Crystal; Symmetry; Case; Method; Result; experimental value
indium(I) selenide; #194; neutral In vacancy defect (v_In), 24-atom cell, In-rich growth conditions; r²SCAN+SOC; formation energy -0.19 eV; -
ramsdellite titanium dioxide (100) surface; -; d_slab = 14.1 Å; MS2; theoretical band gap 3.10 eV; bulk TiO2 (phase not stated): band gap = 3.05 eV (at T above 800 K)
CrPt5; -; film, in (010) orientation,, approximately 12 Å thick, with Ni on the outermost Pt sites; PBEsol+SOC; E_vac − EF 4.69 eV; -
AsGa5P2Sb2; #5; -; DFT-HSE06; "theoretical width of the largest electronic gap close to EF 0.915 eV; theoretical E_LUMO − E_HOMO 0.915 eV"; -
InS2Te (10-10) surface; #166; d_slab = 5.4 Å; DFT (LDA); theoretical band gap 0.00 eV; -
α-AgGaO2; R-3m; Pb substituting for Ag, 1 in 7; mBJ; "cell spin magnetic moment 1 Bohr magnetons; largest atomic spin magnetic moment 0.452 Bohr magnetons"; -
CaO12Pb3Zr4; #1; -; DFT-HSE06; "theoretical width of the largest electronic gap close to EF 4.339 eV; theoretical E_LUMO − E_HOMO 4.339 eV"; -
C3GeTi4 MAX phase; -; -; DFT-r2SCAN; "cell length a 3.088 angstrom; lattice parameter c 22.74 angstrom"; a = 3.1, c = 22.85 Å